Simulation summary

According to PET-OMAD-S (machine-learned potential), tetragonal AlInZr2 (P4/mmm) (remark: without LO-TO splitting) has a maximum zone-center phonon frequency (no LO-TO splitting) of 320 cm⁻¹.
According to MACE-MPA-0+D3(BJ) (machine-learned potential), trigonal AlIrBaO6 (P312) (remark: without LO-TO splitting) has a maximum zone-center phonon frequency (no LO-TO splitting) of 679 cm⁻¹.
According to PET-OMat-S (machine-learned potential), YZrCu2Ga2 (P-6m2) (remark: without LO-TO splitting) has a maximum zone-center phonon frequency (no LO-TO splitting) of 229 cm⁻¹.
At the DFT (PBEsol) level, monoclinic GaIn4PAs4 (Cm) (remark: without LO-TO splitting) shows a maximum zone-center phonon frequency (no LO-TO splitting) of 330 cm⁻¹.
According to PET-OMAD-S (machine-learned potential), tetragonal Zn2Y2Ca (P4/mbm) (remark: without LO-TO splitting) has a maximum zone-center phonon frequency (no LO-TO splitting) of 176 cm⁻¹.
According to PET-OMat-S (machine-learned potential), orthorhombic Pt6Ge3Si (Amm2) (remark: without LO-TO splitting) has a maximum zone-center phonon frequency (no LO-TO splitting) of 326 cm⁻¹.
At the PET-OMAD-S (machine-learned potential) level, orthorhombic MoTi3C3 (Cmcm) (remark: without LO-TO splitting) shows a maximum zone-center phonon frequency (no LO-TO splitting) of 741 cm⁻¹.
According to DFT (PBEsol), tetragonal CdNa2GeO4 (I-4) (remark: without LO-TO splitting) has a maximum zone-center phonon frequency (no LO-TO splitting) of 714 cm⁻¹.
According to DFT (PBEsol), tetragonal Ga2Co5Mn (I4/mmm) (remark: without LO-TO splitting) has a maximum zone-center phonon frequency (no LO-TO splitting) of 285 cm⁻¹.
At the DFT (PBEsol) level, tetragonal NiCo3Mn4 (P4/mmm) (remark: without LO-TO splitting) shows a maximum zone-center phonon frequency (no LO-TO splitting) of 316 cm⁻¹.
According to SevenNet-0 (machine-learned potential), monoclinic Y5LaAs6 (C2/m) (remark: without LO-TO splitting) has a maximum zone-center phonon frequency (no LO-TO splitting) of 177 cm⁻¹.
According to SevenNet-l3i5 (machine-learned potential), Sc2Te3 (P21/m) (remark: without LO-TO splitting) has a maximum zone-center phonon frequency (no LO-TO splitting) of 247 cm⁻¹.
According to DFT (PBEsol), hexagonal CuAuY2Si2 (P-6m2) (remark: without LO-TO splitting) has a maximum zone-center phonon frequency (no LO-TO splitting) of 356 cm⁻¹.
According to PET-OMat-S (machine-learned potential), orthorhombic Sn2Au2CuAg (Cmme) (remark: without LO-TO splitting) has a maximum zone-center phonon frequency (no LO-TO splitting) of 169 cm⁻¹.
At the DFT (PBEsol) level, hexagonal Ga3In2NiY3 (P-62m) (remark: without LO-TO splitting) shows a maximum zone-center phonon frequency (no LO-TO splitting) of 190 cm⁻¹.
According to DFT (PBEsol), tetragonal Cu3Pt4 (I4/mmm) (remark: without LO-TO splitting) has a maximum zone-center phonon frequency (no LO-TO splitting) of 247 cm⁻¹.